DFT results

| compound | symmetry | case | theory | remark | surface energy per unit area [J/m²] |
|---|---|---|---|---|---|
| tetragonal Sc5Sb4S(001) | No. 139 | 14.2 Å thin film | HSE06 hybrid DFT | doubtful: it includes the strain energy of another functional's geometry | 0.6 |
| orthorhombic PdAu2In6(001) | No. 71 | 6.9 Å thin film | r2SCAN meta-GGA | - | 0.7 |
| tetragonal Ti4Al5(110) | No. 139 | 6.1 Å thin film | HISS | doubtful: it includes the strain energy of another functional's geometry | 2.1 |
| tetragonal Cd3Zn2SeTe4(100) | No. 119 | 8.8 Å thin film | DFT (PBEsol) | - | 0.3 |
| MgZrZn2 | Fm-3m | (110) surface, 20.7 Å film | PET-MAD-S 1.6 (machine-learned potential) | - | 1.3 |
| cubic KNa2Sb(110) | No. 225 | 10.9 Å thin film | DFT (PBEsol) | - | 0.4 |
| trigonal PdNiSn2(10-10) | No. 164 | 6.9 Å thin film | HSE06 hybrid DFT | doubtful: it includes the strain energy of another functional's geometry | 1.0 |
| rhombohedral CaHgO2(11-20) | No. 166 | 3.6 Å thin film | DFT (PBEsol) | - | 0.5 |
| cubic IrPt3(111) | No. 221 | 13.5 Å thin film | HSE06 hybrid DFT | doubtful: it includes the strain energy of another functional's geometry | 1.9 |
| tetragonal Ti3FeRh2(101) | No. 123 | 11.2 Å thin film | DFT (PBEsol) | - | 2.6 |
| orthorhombic La3PAs2(100) | No. 71 | 8.6 Å thin film | DFT (PBEsol) | - | 1.2 |
| orthorhombic MgCd2Hg2Te5(010) | No. 44 | 6.9 Å thin film | MACE-MPA-0 (machine-learned potential) | - | 0.2 |
| Ga2Si2O7 | P21/c | (010) surface, 4.7 Å film | HSE06 hybrid DFT | - | 1.0 |
| monoclinic ordered Sn0.4Si0.2Ge0.4(110) | No. 12 | 9.7 Å thin film | TM | doubtful: it includes the strain energy of another functional's geometry | 0.7 |
| trigonal Zn6Se5Te(10-10) | No. 157 | 12.1 Å thin film | DFT-LDA | doubtful: it includes the strain energy of another functional's geometry | 0.4 |
| hexagonal RuZn2Si(10-10) | No. 194 | 10.3 Å thin film | HSE06 hybrid DFT | doubtful: it includes the strain energy of another functional's geometry | 2.0 |